First-principles data

tetragonal silver gallium bismuth selenide (AgGa2BiSe2) (I-4m2, #119) by DFT (LDA) (remark: doubtful: it includes the strain energy of another functional's geometry) → formation energy -0.14 eV per atom
monoclinic lithium barium cadmium antimonide (Li2BaCdSb2) (C2/m, #12) by DFT-HSE06 → lowest optical phonon at the zone centre (negative if imaginary) 50.58 cm⁻¹
hexagonal nickel monosilicide (P6_3/mmc, #194) by BEEF-vdW → formation energy 0.03 eV per atom; vs measured: NiSi (Pnma): formation enthalpy = -20.5 kcal/mol (298 K)
Hg3ZnSeSTe2 (Amm2) by DFT-PBEsol → volume 29.0 Å³ per atom